Computed values

HfZr3C2 (P-3m1), dilute S solute
functional: r²SCAN
enthalpy of solution of S substituting for C: -3.39 eV
heat of solution of sulfur on the carbon sublattice at the solubility limit: 0.60 eV
S_C defect relaxation volume ΔV_rel: 6.0 Å^3

TaNb5C4 (C2/m), dilute S solute
functional: r²SCAN
enthalpy of solution of S substituting for C: -0.11 eV
heat of solution of sulfur on the carbon sublattice at the solubility limit: 1.95 eV
S_C defect relaxation volume ΔV_rel: 9.8 Å^3

ScC (Pnma, orthorhombic), dilute S solute
functional: r²SCAN
enthalpy of solution of S substituting for C: -1.23 eV
heat of solution of sulfur on the carbon sublattice at the solubility limit: 2.88 eV
S_C defect relaxation volume ΔV_rel: 8.6 Å^3

Nb4TaC4 (I4/m, tetragonal), dilute S solute
functional: r²SCAN
enthalpy of solution of S substituting for C: 0.32 eV
heat of solution of sulfur on the carbon sublattice at the solubility limit: 2.15 eV
S_C defect relaxation volume ΔV_rel: 8.7 Å^3

NbZr5C6 (C2/m, monoclinic), dilute S solute
functional: r²SCAN
enthalpy of solution of S substituting for C: -1.50 eV
heat of solution of sulfur on the carbon sublattice at the solubility limit: 1.38 eV
S_C defect relaxation volume ΔV_rel: 9.8 Å^3

AlHf4C2 (Cmcm, orthorhombic), dilute S solute
functional: r²SCAN
enthalpy of solution of S substituting for C: -3.23 eV
heat of solution of sulfur on the carbon sublattice at the solubility limit: 0.29 eV
S_C defect relaxation volume ΔV_rel: 9.1 Å^3